DFT results

formula & case & method & remark & q(E_F = E_VBM), In0.5Ga0.5As [e] & favored charge state under n-type-limit conditions, E_F = E_C of In0.5Ga0.5As [e] \\
\hline
As on Ga's site near the interface of Al2O3 on As-terminated In0.5Ga0.5As(001) & 2.2 Å into the In0.5Ga0.5As from interface 2, the lower As-terminated (001) face of In0.5Ga0.5As against Al2O3, at a site bonded to 4 As & TASK & one site in one model; shallow levels aren't counted; includes a wider rearrangement of the stack & 2 & 0.00 \\